{"compound": "tetragonal Pb₂Mg₂SSe₃", "space_group": "P4mm, no. 99", "system": "-1.5% (110) biaxial strain", "method": "LDA", "conduction-band effective mass [m_0]": 0.21}
{"compound": "monoclinic copper niobium oxide CuNbO₃", "space_group": "C2/m, no. 12", "system": "+1.5% strain along [001], no Poisson relaxation", "method": "GGA-PBEsol", "remark": "doubtful", "conduction-band effective mass [m_0]": 1.59}
{"compound": "cubic zirconium titanium oxide Zr₃TiO₈", "space_group": "P4̄3m, no. 215", "method": "LDA", "remark": "doubtful", "conduction-band effective mass [m_0]": 2.36}
{"compound": "monoclinic SnSiSSe₃", "space_group": "P2₁/m, no. 11", "method": "MVS", "conduction-band effective mass [m_0]": 0.41}